Calculated properties

crystal, space group, system, functional, remark, surface energy σ [J m⁻²]
Pd3Au3Ga2, P-62m, "(10-10) surface, 18.3 Å film", DFT (r2SCAN), -, 1.21
CsMnVCl6, P312, "(11-20) face, 12.6-Å-thick slab", WC, doubtful: it includes the strain energy of another functional's geometry, 0.18
Au5Cu4Ga2, C2/m, "(1 0 0) face, 12.8-Å-thick slab", DFT (LDA), doubtful: it includes the strain energy of another functional's geometry, 1.75
Sr2Ni2As2N, C2/m, "(010) surface, 4.0 Å film", r2SCAN+rVV10, -, 1.13
ScPd2Sn, P63/mmc, "(10-10) face, 7.7-Å-thick slab", r2SCAN+SOC, doubtful: it includes the strain energy of another functional's geometry, 1.57
Hf5NbRu4, P4/mmm, "(110) surface, 9.1 Å film", DFT (PBEsol), -, 2.37
RuCoNi, C2/m, "(100) surface, 5.2 Å film", HISS, doubtful: it includes the strain energy of another functional's geometry, 1.75
MgYAl, P-62m, "(10-10) face, 6.3-Å-thick slab", DFT (PBEsol), -, 1.42